DFT results

According to r²SCAN+SOC, the (010) surface of La3Ru2Cu4 [C2/m] (8.4 Å film) has a work function of 3.3 eV. At the r2SCAN level, the (001) surface of orthorhombic InMgSr₃ [Cmcm, orthorhombic] (slab thickness = 5.8 Å) shows a work function of 2.7 eV. At the r2SCAN level, a thin film exposing the (101̄0) face of PdPt₂Sr₆ (film thickness ~13 Å, plane indexed on the ordered lattice, Ni replacing the outermost Pt atoms) shows a work function of 2.6 eV. At the r2SCAN level, the (100) surface of orthorhombic In₃Ru [Pnma, orthorhombic] (slab thickness = 3.6 Å) shows a work function of 3.5 eV. According to LDA, the (110) surface of orthorhombic Sn₄RhLa₂ [Amm2, orthorhombic] (slab thickness = 8.1 Å) has a work function of 3.8 eV. At the r2SCAN level, the (001) surface of monoclinic Ru₆Mo [C2/m, monoclinic] (slab thickness = 11.9 Å) shows a work function of 4.2 eV. At the PBEsol level, the (001) surface of orthorhombic CoV₁₁ [Immm, orthorhombic] (slab thickness = 18.4 Å) shows a work function of 4.9 eV. According to r²SCAN+rVV10, a sheet of MnSnSe4 [C2/m] (2 layers) (remark: doubtful) has a work function of 5.9 eV.